Crystal, Space group, Case, Functional, Surface energy [J/m²]
HfZrSi4, Pmma, "(100) surface plane, d_slab = 5.5 Å", PET-MAD-S 1.6 (machine-learned potential), 1.8